Simulation summary

Fe2 Ni9 W1 (#123) was studied in DFT (r2SCAN), where its field gradient Vzz (W) equals 3.11 ×10²¹ V/m², its field gradient's asymmetry (W) equals 0.00, its field gradient Vzz (Fe) equals -0.20 ×10²¹ V/m² and its field gradient's asymmetry (Fe) equals 0.00.

C2 Sc4 Si1 Sn1 (#187) was studied in DFT (r2SCAN), where its states at the Fermi level equals 0.20 per eV per atom.

Within DFT (r2SCAN), the 151Eu Mössbauer spectrum of Eu2AlH7 (C2/c) is found to have a mean isomer shift against EuF3 of -11.8 mm/s.

CaY2Pd2 (P4/mbm) was studied in DFT (r2SCAN), where its electrons per atom (filled shells, Y 4d) equals 2.0, its band centre from the Fermi level (filled shells, Y 4d) equals -2.05 eV, its electrons per atom (filled shells, Pd 4d) equals 9.4 and its band centre from the Fermi level (filled shells, Pd 4d) equals -3.40 eV.

Ga7 Te10 (#155) was studied in r2SCAN+rVV10, where its hole mass (in the ab plane) equals 2.8 m_e and its hole mass (along c) equals 2.0 m_e.

Bi1 Pd2 Pt1 (#123) was studied in DFT (r2SCAN), where its reflectance (450 nm) equals 63 %, its reflectance (550 nm) equals 66 %, its reflectance (633 nm) equals 64 % and its reflectance (650 nm) equals 62 %.

Ag1 Cl5 Cs2 Rb1 (#36) was studied in r2SCAN+rVV10, where its electrons per atom (filled shells, Cl 3p) equals 5.7 and its band centre from the Fermi level (filled shells, Cl 3p) equals -1.77 eV.

B4 Hf1 Nb2 (#71) was studied in DFT (r2SCAN), where its states at Fermi level with spin-orbit coupling equals 0.13 per eV per atom and its cohesive energy with spin-orbit coupling equals 7.15 eV/atom.